At the r2SCAN level, orthorhombic TiCoSi (titanium cobalt silicide) (Pnma) (+2% strain along the [100] axis, no transverse cell relaxation) shows a mean distance to the nearest neighbour of 2.391 Å, a shortest distance from Ti to its first shell of neighbours of 2.624 Å and a longest distance from Ti to its first shell of neighbours of 3.231 Å.